Computed values

Crystal, Symmetry, Case, Method, Remark, Result, experiment
CaZn₂F₆ (101̄1), "P3̄1m, #162", "F-terminated, with F and Zn beneath, from the bulk band edges", DFT (r2SCAN), -, electron affinity (EA) 2.98 eV, -
V₆O₁₁ (102), "P1̄, #2", "terminated by a half-occupied layer of O, with a half-occupied layer of O and 2 O beneath", DFT (r2SCAN), -, electron work function 4.96 eV, -
bulk Janus 2H-MoSeS, -, "Se-on-Mo antisite, in the growth that favours it most", r2SCAN+rVV10 with HSE06 band edges, further charges may be stable, defect formation enthalpy with the Fermi energy at midgap 3.62 eV, -
hexagonal GaS, -, S-site As, r2SCAN+rVV10 with HSE06 band edges, -, (0/-1) thermodynamic transition level above the valence band edge 0.55 eV; (0/-1) thermodynamic transition level below the conduction band edge 1.78 eV, -
MgCu₂, "P6₃/mmc, #194", "neutral Mg vacancy, Mg-rich", DFT (r2SCAN), -, E_form 1.76 eV, -
AgCd2AlS4, I-42m, "Dy on Cd's site, in the growth that favours it most", r2SCAN with HSE06 band edges, -, defect formation enthalpy with the Fermi energy at midgap 0.87 eV, -
delta-Cr (110), -, "terminated by a half-occupied layer of Cr, with Cr beneath", DFT (r2SCAN), -, electron work function 4.12 eV, "Cr (Im-3m): work function 4.4 eV (polycrystal, preferred literature value)"
NaLaGa₄S₈, "Fddd, #70", H at an interstitial site, r2SCAN with HSE06 band edges, -, (+1/-1) thermodynamic transition level above the valence band edge 2.11 eV; (+1/-1) thermodynamic transition level below the conduction band edge 1.11 eV, -
Ru3Al2Si3, P-1, interstitial Ru, r2SCAN with HSE06 band edges, -, (+1/0) thermodynamic transition level above the valence band edge 0.14 eV; (+1/0) thermodynamic transition level below the conduction band edge 0.46 eV; (0/-1) thermodynamic transition level above the valence band edge 0.35 eV; (0/-1) thermodynamic transition level below the conduction band edge 0.26 eV, -
RbCuO (001), "I4/mmm, #139", "RbCuO-terminated, with RbCuO beneath, from the bulk band edges", DFT (r2SCAN), -, ionization energy 3.22 eV, -
Rb₂SnAs₂ (010), "Ibam, #72", "Rb-terminated, with As beneath", r2SCAN+rVV10, -, isotropic part of the surface stress tensor (positive for tension) 0.3 N/m, -
RuAl₂ (010), "Fddd, #70", "Al-terminated, with Ru beneath, from the bulk band edges", DFT (r2SCAN), -, ionization energy 4.39 eV, -
BaCa₂Se₃ (101̄0), "P3̄m1, #164", "terminated by Se (out of CaSe), with Ca (out of CaSe) and BaSe beneath, from the bulk band edges", hybrid DFT (HSE06), -, ionization energy 6.69 eV, -
SrZrGe₂O₇ (130), "C2, #5", "O-terminated, with O and O beneath and, on the other side, O-terminated, with O and GeO beneath", DFT (r2SCAN), -, γ_avg 1.24 J/m²; azimuthally averaged mean surface stress (tensile > 0) 1.1 N/m, -
monoclinic HfO₂, "P2₁/c, #14", Hf-site In complexed with Hf-site Sr, hybrid DFT (HSE06), the host may rearrange around In_Hf–Sr_Hf(+2); another spin is within 0.1 eV, total spin moment for q = +2 3 Bohr magnetons, -
bixbyite In₂O₃, "Ia3̄, #206", In-site Sn complexed with the In vacancy, hybrid DFT (HSE06), -, metastable (0/-1) thermodynamic transition level above the valence band edge 2.02 eV; metastable (0/-1) thermodynamic transition level below the conduction band edge 0.58 eV; metastable (-1/-2) thermodynamic transition level above the valence band edge 1.56 eV; metastable (-1/-2) thermodynamic transition level below the conduction band edge 1.04 eV, -